N on O's site in amorphous Ga-Zn oxide (Ga:Zn = 5:1), mean over sites
functional: DD-PBE0
remark: a learned potential made the glass; not checked against measurements, and a related check on crystals missed
(+1/−1) transition level below the conduction band: 2.13 eV
(+1/−1) transition level above the valence band: 2.61 eV

alpha-quartz SiO2 (P3221), C on Si's site next to Ge on Si's site, net spin 1 μB at charge +1 and 0 μB at charge 0
functional: DD-r2SCAN
remark: one vibration describes it poorly; the carrier changes its orbital on the way; such barriers missed their lab check, and real ones can be far lower
Marcus activation energy for hole capture by the defect in charge state 0: 0.00 eV